First-principles data

r²SCAN predicts that Ga on Mg's site next to N on O's site in MgO (Fm-3m) (charge 0, C4v symmetry) has a d(N–Ga) at the defect of 1.918 angstrom and a net integrated spin magnetization of 0 μB.

r²SCAN gives the N_{P}–O_{P} center in zinc-blende GaP (F-43m) (Cs-symmetric defect, net charge +1) a d_min(N–Ga) at the defect (64-atom host supercell, 1 k-point) of 1.960 angstrom, an average distance between the defect O and its 3 neighbouring Ga atoms in a supercell of 64 lattice sites sampled at a single k-point of 2.016 angstrom and a net integrated spin magnetization of 0 μB.